Relaxed structures from a DFT study of the Sb vacancy at the Al core of the 30° Shockley partial in AlSb (F-43m)

They can include metastable forms and reference structures, such as a clean host or a free molecule. Learned potentials proposed many of the starting structures, and made any amorphous part.

The defect in the perfect supercell (Al288Sb287, net moment 1 μB), relaxed in r2SCAN:
575
Lattice="22.7057 -21.4071 0 22.7057 21.4071 0 0 0 17.4789" pbc="T T T"
Sb 22.709 -18.726 0
Sb 17.66 -15.159 0.002
Al 20.183 -14.267 -0.001
Sb 12.614 -11.596 0.002
Al 15.136 -10.701 0
Sb 15.14 -8.024 -0.001
Al 10.092 -7.133 0.001
Al 32.922 -7.097 0.006
Sb 10.093 -4.456 -0.001
Sb 25.239 -4.463 0
Sb 40.372 -4.45 0.022
Sb 32.828 -4.441 0.013
Al 5.049 -3.563 0.002
Al 35.339 -3.536 0.039
Sb 5.051 -0.886 -0.001
Sb 27.758 -0.902 0.004
Sb 35.327 -0.87 0.02
Sb 42.892 -0.887 0.008
Al 0.004 0.005 0.003
Al 22.709 -0.001 0
Al 30.288 -0.031 0.001
Al 37.851 0.008 0.015
Sb 22.707 2.675 -0.001
Sb 30.282 2.651 0.005
Sb 37.846 2.682 0.009
Al 25.232 3.562 0.004
Al 32.798 3.56 0.008
Al 40.368 3.572 0.005
Sb 25.229 6.239 0.003
Sb 32.797 6.237 0.006
Al 27.754 7.126 0.005
Al 35.319 7.134 0.004
Sb 27.752 9.804 0.005
Al 22.701 10.702 0.003
Al 30.274 10.701 0.004
Sb 15.122 13.388 0.037
Sb 22.701 13.379 0.007
Sb 30.275 13.378 0.003
Al 17.656 14.287 0.007
Al 25.227 14.269 0.006
Sb 25.232 16.947 0.005
Al 20.191 17.845 0.012
Al 13.855 3.639 2.14
Sb 13.83 6.337 2.095
Al 11.365 10.715 2.095
Al 21.449 -17.833 2.185
Sb 21.449 -15.157 2.182
Sb 29.015 -15.155 2.172
Al 16.399 -14.267 2.187
Al 23.973 -14.265 2.178
Sb 16.399 -11.591 2.185
Sb 23.975 -11.589 2.176
Sb 31.542 -11.579 2.158
Al 11.352 -10.703 2.187
Al 18.922 -10.698 2.183
Al 26.501 -10.7 2.17
Sb 11.354 -8.026 2.186
Sb 18.927 -8.021 2.182
Sb 26.539 -8.024 2.164
Sb 34.092 -8.021 2.207
Al 13.877 -7.131 2.184
Al 21.454 -7.132 2.181
Al 29.08 -7.135 2.157
Al 36.604 -7.118 2.232
Sb 6.309 -4.458 2.186
Sb 13.878 -4.454 2.181
Sb 21.451 -4.456 2.183
Sb 29.029 -4.464 2.186
Sb 36.593 -4.445 2.216
Al 8.832 -3.561 2.183
Al 16.4 -3.558 2.18
Al 23.976 -3.569 2.185
Al 31.549 -3.58 2.217
Al 39.114 -3.556 2.208
Sb 1.264 -0.891 2.188
Sb 8.832 -0.882 2.179
Sb 16.398 -0.88 2.175
Sb 23.972 -0.894 2.186
Sb 31.547 -0.903 2.198
Sb 39.111 -0.883 2.2
Al 3.787 0.004 2.184
Al 11.354 0.018 2.174
Al 18.923 0.007 2.18
Al 26.498 -0.008 2.19
Al 34.063 0.005 2.207
Al 41.634 0.007 2.194
Sb 3.787 2.68 2.18
Sb 11.35 2.698 2.166
Sb 18.92 2.683 2.176
Sb 26.494 2.668 2.19
Sb 34.06 2.679 2.198
Sb 41.631 2.682 2.19
Al 6.309 3.577 2.176
Al 21.445 3.568 2.184
Al 29.02 3.551 2.191
Al 36.583 3.57 2.194
Sb 21.442 6.245 2.182
Sb 29.016 6.23 2.191
Sb 36.582 6.246 2.19
Al 23.967 7.132 2.188
Al 31.536 7.13 2.191
Al 8.829 7.154 2.163
Al 16.377 7.156 2.165
Sb 16.363 9.829 2.151
Sb 23.965 9.809 2.188
Sb 31.535 9.808 2.189
Al 18.896 10.707 2.171
Al 26.49 10.696 2.191
Sb 18.91 13.383 2.194
Sb 26.489 13.374 2.191
Al 21.438 14.272 2.192
Al 29.012 14.271 2.188
Sb 21.447 16.948 2.196
Al 23.971 17.84 2.191
Al 30.281 -10.707 4.349
Al 15.13 0.03 4.349
Sb 15.12 2.713 4.328
Sb 10.09 6.254 4.347
Sb 17.646 6.256 4.349
Al 12.611 7.153 4.331
Sb 12.606 9.827 4.304
Sb 22.708 -18.729 4.37
Al 25.23 -17.836 4.366
Sb 17.662 -15.159 4.371
Sb 25.23 -15.16 4.363
Al 20.185 -14.266 4.367
Al 27.753 -14.269 4.358
Sb 12.614 -11.594 4.372
Sb 20.186 -11.589 4.366
Sb 27.755 -11.593 4.356
Al 15.136 -10.699 4.37
Al 22.712 -10.7 4.362
Sb 15.142 -8.022 4.369
Sb 22.729 -8.024 4.36
Sb 30.289 -8.031 4.366
Al 10.09 -7.134 4.371
Al 17.666 -7.127 4.368
Al 25.26 -7.138 4.355
Al 32.802 -7.126 4.395
Sb 10.092 -4.456 4.367
Sb 25.241 -4.463 4.37
Sb 32.809 -4.457 4.404
Sb 40.372 -4.456 4.389
Sb 17.663 -4.449 4.366
Al 5.046 -3.568 4.372
Al 12.615 -3.559 4.364
Al 20.19 -3.563 4.369
Al 27.765 -3.577 4.377
Al 35.33 -3.561 4.4
Sb 5.046 -0.891 4.369
Sb 12.613 -0.88 4.359
Sb 20.185 -0.886 4.367
Sb 27.76 -0.901 4.376
Sb 35.326 -0.887 4.39
Sb 42.893 -0.889 4.378
Al 0.004 0.002 4.373
Al 7.569 0.004 4.364
Al 22.712 -0.001 4.373
Al 30.284 -0.015 4.389
Al 37.848 0.005 4.385
Sb 7.568 2.68 4.36
Sb 22.707 2.675 4.371
Sb 30.28 2.662 4.382
Sb 37.846 2.68 4.379
Al 10.089 3.579 4.355
Al 17.652 3.58 4.356
Al 25.233 3.561 4.377
Al 32.799 3.565 4.384
Al 40.368 3.572 4.375
Sb 25.228 6.238 4.375
Sb 32.797 6.241 4.378
Al 20.172 7.14 4.362
Al 27.756 7.119 4.38
Al 35.32 7.137 4.375
Sb 20.167 9.816 4.358
Sb 27.751 9.799 4.377
Al 15.131 10.705 4.357
Al 22.695 10.701 4.368
Al 30.273 10.699 4.375
Sb 15.147 13.381 4.406
Sb 22.7 13.378 4.377
Sb 30.272 13.377 4.374
Al 17.665 14.276 4.39
Al 25.225 14.268 4.375
Sb 25.23 16.945 4.375
Al 20.189 17.843 4.382
Sb 29.011 -15.163 6.543
Al 23.966 -14.27 6.548
Sb 23.968 -11.594 6.547
Sb 31.534 -11.598 6.535
Al 18.921 -10.698 6.55
Al 26.493 -10.707 6.543
Al 21.464 -7.133 6.55
Sb 13.876 -4.452 6.55
Al 16.397 -3.549 6.547
Sb 8.829 -0.891 6.549
Sb 16.39 -0.868 6.54
Al 11.351 0.006 6.546
Al 18.919 0.01 6.549
Sb 11.35 2.682 6.54
Sb 18.913 2.687 6.545
Al 6.306 3.569 6.546
Al 13.873 3.575 6.531
Sb 13.872 6.247 6.517
Al 8.829 7.135 6.535
Al 16.394 7.139 6.542
Sb 16.396 9.814 6.541
Al 11.349 10.701 6.501
Al 21.445 -17.838 6.555
Sb 21.443 -15.161 6.552
Al 16.398 -14.268 6.556
Sb 16.398 -11.591 6.553
Al 11.351 -10.704 6.558
Sb 11.354 -8.026 6.556
Sb 18.935 -8.02 6.55
Sb 26.501 -8.031 6.552
Sb 34.062 -8.033 6.582
Al 13.877 -7.129 6.553
Al 29.024 -7.142 6.556
Al 36.581 -7.136 6.585
Sb 6.306 -4.462 6.557
Sb 21.455 -4.457 6.553
Sb 29.023 -4.468 6.566
Sb 36.587 -4.461 6.58
Al 8.829 -3.567 6.553
Al 23.983 -3.573 6.56
Al 31.545 -3.58 6.598
Al 39.107 -3.567 6.573
Sb 1.262 -0.893 6.559
Sb 23.976 -0.897 6.558
Sb 31.545 -0.907 6.579
Sb 39.107 -0.891 6.568
Al 3.785 0 6.554
Al 26.503 -0.013 6.567
Al 34.064 -0.005 6.577
Al 41.629 0.001 6.563
Sb 3.784 2.676 6.551
Sb 26.495 2.664 6.563
Sb 34.061 2.671 6.568
Sb 41.627 2.677 6.559
Al 29.025 3.538 6.578
Al 21.44 3.571 6.552
Al 36.582 3.568 6.564
Sb 21.434 6.248 6.551
Sb 29.018 6.22 6.568
Sb 36.582 6.244 6.56
Al 23.961 7.133 6.557
Al 31.535 7.129 6.565
Sb 23.957 9.81 6.557
Sb 31.534 9.806 6.561
Al 18.918 10.704 6.551
Al 26.484 10.696 6.559
Sb 18.921 13.379 6.573
Sb 26.482 13.374 6.563
Al 21.443 14.27 6.567
Al 29.007 14.268 6.559
Sb 21.445 16.947 6.566
Al 23.968 17.838 6.561
Sb 22.703 -18.733 8.74
Al 25.226 -17.841 8.736
Sb 17.658 -15.164 8.741
Sb 25.225 -15.166 8.733
Al 20.18 -14.27 8.737
Al 27.747 -14.275 8.728
Sb 12.614 -11.598 8.742
Sb 20.178 -11.593 8.734
Sb 27.749 -11.601 8.726
Al 15.136 -10.701 8.739
Al 22.701 -10.703 8.73
Al 30.276 -10.718 8.728
Sb 15.141 -8.023 8.737
Sb 22.722 -8.026 8.74
Sb 30.281 -8.043 8.739
Al 10.091 -7.134 8.74
Al 17.666 -7.127 8.733
Al 25.252 -7.142 8.748
Sb 10.092 -4.457 8.738
Sb 25.246 -4.466 8.749
Sb 17.66 -4.448 8.732
Al 5.044 -3.57 8.742
Al 12.614 -3.561 8.736
Al 20.187 -3.564 8.736
Sb 5.045 -0.895 8.739
Sb 12.613 -0.884 8.732
Sb 20.182 -0.887 8.734
Sb 42.887 -0.894 8.748
Al -0.001 -0.002 8.743
Al 7.567 -0.001 8.735
Al 15.133 0.017 8.733
Al 22.708 -0.001 8.74
Sb 7.566 2.674 8.73
Sb 15.128 2.696 8.729
Sb 22.703 2.676 8.737
Sb 37.842 2.672 8.748
Al 10.088 3.569 8.726
Al 17.654 3.578 8.734
Al 25.229 3.561 8.744
Al 40.364 3.567 8.745
Sb 10.087 6.243 8.72
Sb 25.226 6.238 8.742
Sb 32.797 6.232 8.749
Sb 17.65 6.254 8.735
Al 12.612 7.127 8.705
Al 20.175 7.139 8.739
Al 27.752 7.125 8.746
Al 35.318 7.131 8.746
Sb 12.618 9.793 8.669
Sb 20.173 9.816 8.743
Sb 27.749 9.803 8.743
Al 15.132 10.7 8.726
Al 22.698 10.702 8.745
Al 30.271 10.7 8.744
Sb 30.273 13.377 8.743
Sb 25.227 16.943 8.746
Al 32.8 -7.158 8.79
Sb 32.808 -4.487 8.782
Sb 40.364 -4.463 8.757
Al 27.775 -3.585 8.763
Al 35.324 -3.581 8.769
Sb 27.764 -0.91 8.756
Sb 35.322 -0.904 8.761
Al 30.302 -0.063 8.794
Al 37.841 -0.004 8.753
Sb 30.287 2.627 8.768
Al 32.798 3.553 8.756
Sb 15.132 13.374 8.768
Sb 22.69 13.378 8.76
Al 17.652 14.269 8.757
Al 25.218 14.266 8.751
Al 20.18 17.838 8.751
Al 21.44 -17.842 10.925
Sb 21.439 -15.166 10.922
Sb 29.008 -15.168 10.911
Al 16.395 -14.274 10.927
Al 23.962 -14.275 10.918
Sb 16.396 -11.596 10.924
Sb 23.955 -11.599 10.913
Sb 31.535 -11.597 10.912
Al 11.351 -10.704 10.926
Al 18.919 -10.701 10.921
Al 26.476 -10.711 10.905
Sb 11.354 -8.027 10.925
Sb 18.925 -8.023 10.92
Sb 26.522 -8.037 10.934
Al 29.061 -7.159 10.948
Al 36.555 -7.155 10.949
Al 13.878 -7.131 10.922
Al 21.452 -7.135 10.922
Sb 6.308 -4.46 10.927
Sb 13.877 -4.454 10.921
Sb 21.448 -4.458 10.922
Al 8.831 -3.564 10.924
Al 16.399 -3.557 10.92
Al 23.974 -3.572 10.928
Al 39.092 -3.575 10.939
Sb 1.259 -0.896 10.928
Sb 8.83 -0.888 10.921
Sb 16.395 -0.879 10.918
Sb 23.97 -0.895 10.926
Sb 39.101 -0.9 10.937
Al 3.782 -0.003 10.924
Al 11.352 0.009 10.918
Al 18.921 0.006 10.92
Al 26.496 -0.011 10.934
Al 41.623 -0.004 10.933
Sb 3.781 2.672 10.921
Sb 11.351 2.686 10.914
Sb 18.917 2.682 10.918
Sb 26.492 2.666 10.93
Sb 34.056 2.651 10.939
Sb 41.623 2.672 10.929
Al 6.304 3.566 10.915
Al 13.867 3.596 10.917
Al 21.442 3.569 10.923
Al 29.018 3.55 10.935
Al 36.577 3.555 10.935
Sb 21.44 6.245 10.923
Sb 29.014 6.229 10.931
Sb 36.578 6.234 10.93
Sb 13.857 6.278 10.917
Al 8.823 7.141 10.902
Al 16.387 7.149 10.921
Al 23.965 7.132 10.927
Al 31.535 7.13 10.931
Sb 16.382 9.826 10.925
Sb 23.963 9.809 10.929
Sb 31.534 9.807 10.928
Al 11.372 10.676 10.85
Al 18.907 10.707 10.929
Al 26.488 10.697 10.93
Sb 26.488 13.375 10.931
Al 21.416 14.268 10.947
Al 29.011 14.27 10.928
Sb 21.438 16.944 10.936
Al 23.964 17.835 10.931
Sb 34.051 -8.073 10.984
Sb 29.04 -4.489 10.95
Sb 36.575 -4.478 10.954
Sb 31.566 -1.011 10.982
Al 34.055 -0.03 10.95
Sb 18.88 13.382 10.962
Al 31.607 -3.729 11.054
Sb 22.7 -18.738 13.11
Al 25.223 -17.847 13.106
Sb 17.655 -15.17 13.111
Sb 25.217 -15.174 13.102
Al 20.178 -14.274 13.107
Al 27.739 -14.287 13.095
Sb 12.613 -11.597 13.111
Sb 20.179 -11.596 13.105
Sb 27.71 -11.62 13.087
Al 15.136 -10.702 13.109
Al 22.703 -10.705 13.103
Al 30.217 -10.731 13.089
Sb 30.336 -8.073 13.131
Sb 15.139 -8.025 13.107
Sb 22.716 -8.028 13.106
Al 10.092 -7.134 13.11
Al 17.663 -7.13 13.106
Al 25.244 -7.142 13.109
Sb 10.093 -4.457 13.108
Sb 17.661 -4.453 13.105
Sb 25.237 -4.466 13.112
Sb 40.354 -4.463 13.126
Al 5.046 -3.567 13.112
Al 12.615 -3.561 13.106
Al 20.186 -3.565 13.107
Al 27.764 -3.585 13.121
Al 35.273 -3.629 13.138
Sb 5.047 -0.89 13.109
Sb 12.614 -0.883 13.103
Sb 20.183 -0.888 13.105
Sb 27.76 -0.907 13.117
Sb 35.308 -0.941 13.129
Sb 42.884 -0.898 13.118
Al 7.569 0.007 13.106
Al 15.134 0.018 13.103
Al 22.708 -0.001 13.11
Al 30.29 -0.032 13.121
Al 37.828 -0.026 13.121
Sb 30.281 2.649 13.117
Sb 7.568 2.683 13.102
Sb 15.129 2.698 13.101
Sb 22.706 2.675 13.108
Sb 37.835 2.655 13.118
Al 10.089 3.581 13.097
Al 17.656 3.578 13.103
Al 25.23 3.562 13.113
Al 32.797 3.558 13.118
Al 40.357 3.558 13.114
Sb 25.228 6.239 13.112
Sb 32.797 6.236 13.115
Sb 10.085 6.257 13.088
Sb 17.653 6.254 13.103
Al 20.178 7.138 13.108
Al 27.753 7.126 13.115
Al 35.318 7.132 13.113
Al 12.588 7.188 13.105
Sb 20.174 9.814 13.111
Sb 27.751 9.804 13.114
Sb 12.567 9.876 13.091
Al 15.1 10.71 13.105
Al 22.7 10.701 13.114
Al 30.273 10.701 13.113
Sb 22.699 13.378 13.119
Sb 30.274 13.378 13.113
Al 25.225 14.269 13.116
Sb 25.229 16.945 13.115
Al 20.177 17.833 13.121
Al 22.702 21.402 13.114
Sb 32.867 -4.808 13.236
Sb 15.036 13.387 13.188
Al 17.598 14.272 13.156
Al 33.013 -7.687 13.474
Al 33.876 -10.12 14.957
Sb 31.56 -11.53 15.244
Al 21.441 -17.841 15.294
Sb 21.441 -15.164 15.292
Sb 29.03 -15.133 15.278
Al 16.396 -14.272 15.295
Al 23.964 -14.273 15.288
Sb 16.397 -11.595 15.293
Sb 23.962 -11.597 15.289
Al 11.352 -10.704 15.296
Al 18.92 -10.701 15.291
Al 26.485 -10.709 15.282
Sb 11.354 -8.027 15.295
Sb 18.926 -8.024 15.291
Sb 26.511 -8.034 15.294
Al 29.043 -7.155 15.276
Al 13.877 -7.131 15.293
Al 21.453 -7.135 15.291
Sb 6.309 -4.459 15.296
Sb 13.877 -4.454 15.291
Sb 21.448 -4.458 15.292
Sb 29.033 -4.479 15.3
Sb 36.564 -4.449 15.33
Al 8.832 -3.563 15.293
Al 16.399 -3.557 15.29
Al 23.974 -3.571 15.294
Al 31.576 -3.631 15.271
Al 39.108 -3.578 15.317
Sb 1.266 -0.889 15.297
Sb 8.832 -0.885 15.29
Sb 16.396 -0.879 15.287
Sb 23.971 -0.895 15.295
Sb 31.551 -0.943 15.297
Sb 39.097 -0.9 15.309
Al 3.789 0.009 15.294
Al 11.353 0.013 15.287
Al 18.922 0.006 15.29
Al 26.496 -0.009 15.297
Al 34.059 -0.013 15.303
Al 41.623 -0.005 15.302
Sb 3.793 2.687 15.29
Sb 11.351 2.691 15.282
Sb 18.919 2.683 15.288
Sb 26.493 2.668 15.298
Sb 34.059 2.664 15.302
Sb 41.623 2.672 15.299
Al 6.316 3.592 15.285
Al 13.866 3.603 15.284
Al 21.444 3.569 15.293
Al 29.019 3.55 15.3
Al 36.58 3.562 15.3
Sb 21.442 6.245 15.293
Sb 29.016 6.23 15.299
Sb 36.58 6.24 15.298
Sb 13.859 6.287 15.275
Al 23.966 7.132 15.297
Al 31.536 7.13 15.3
Al 8.851 7.189 15.267
Al 16.389 7.155 15.283
Sb 16.378 9.83 15.288
Sb 23.965 9.809 15.298
Sb 31.535 9.807 15.298
Al 18.906 10.703 15.295
Al 26.489 10.698 15.299
Sb 18.909 13.38 15.308
Sb 26.489 13.376 15.3
Al 21.437 14.273 15.302
Al 29.012 14.271 15.297
Sb 21.445 16.948 15.304
Al 23.97 17.841 15.3
Al 36.487 -7.109 15.405
Sb 12.475 10.058 17.224
Al 30.294 -10.698 17.439
Sb 30.384 -8.021 17.429
Al 12.562 7.321 17.378
Al 15.065 10.716 17.45
Al 25.233 -17.832 17.474
Sb 25.235 -15.155 17.471
Al 27.76 -14.259 17.465
Sb 20.182 -11.591 17.476
Sb 27.764 -11.582 17.462
Al 22.706 -10.701 17.474
Sb 22.718 -8.025 17.476
Al 17.664 -7.13 17.476
Al 25.245 -7.138 17.474
Sb 17.662 -4.453 17.474
Al 12.616 -3.56 17.475
Al 20.187 -3.564 17.476
Al 27.765 -3.577 17.476
Sb 12.614 -0.882 17.471
Sb 20.185 -0.888 17.475
Al 7.573 0.015 17.473
Al 15.134 0.019 17.471
Sb 7.575 2.695 17.469
Sb 15.131 2.699 17.462
Al 10.096 3.602 17.461
Al 17.657 3.581 17.47
Sb 10.093 6.285 17.451
Sb 17.651 6.256 17.468
Al 20.177 7.138 17.476
Sb 20.176 9.814 17.477
